tetragonal SnNb7 (#139), (110)-plane biaxial strain: +2.4% by SCAN -> density of states within about 0.2 eV of the Fermi level 1.145 states/eV per atom
NiAs-type vanadium monosulfide by PBEsol+SOC -> density of states within about 0.2 eV of the Fermi level 0.784 states/eV per atom
BaCaRu2O6 (P3m1) by DFT-PBEsol -> density of states within about 0.2 eV of the Fermi level 0.669 states/eV per atom
orthorhombic NiPtCoSi3 (#25), uniaxially strained by -2.4% along [100] by r2SCAN+rVV10 -> density of states within about 0.2 eV of the Fermi level 0.521 states/eV per atom, energy relative to the unstrained cell 1.089 meV/atom, uniaxial stress, positive in tension -0.686 GPa
monoclinic ordered Pd4Te0.5Se0.5 (#5) by DFT-r2SCAN -> density of states within about 0.2 eV of the Fermi level 0.655 states/eV per atom
FeB-type TiSi (Pnma) by LAK -> density of states within about 0.2 eV of the Fermi level 0.262 states/eV per atom
W2N3I3 (Pm) by rev-vdW-DF2 (remark: doubtful) -> density of states within about 0.2 eV of the Fermi level 0.392 states/eV per atom
monoclinic Mo2PtSi2 (#12), fixed CoMo2Si2 cell by DFT-r2SCAN -> density of states within about 0.2 eV of the Fermi level 0.486 states/eV per atom
fcc copper, uniaxially strained by +1.5% along [001] by HLE17 -> density of states within about 0.2 eV of the Fermi level 0.251 states/eV per atom, mean Fermi velocity 13.13 10⁵ m/s
trigonal CuMg2 (#164) by vdW-DF2 -> density of states within about 0.2 eV of the Fermi level 0.365 states/eV per atom
rhombohedral Al5NAs2Sb2 (#160) by MS1 -> density of states within about 0.2 eV of the Fermi level 0.094 states/eV per atom
Lu (P63/mmc), -1.5% uniaxial strain along [11-20] by r2SCAN+rVV10 -> density of states within about 0.2 eV of the Fermi level 1.649 states/eV per atom, mean Fermi velocity 3.037 10⁵ m/s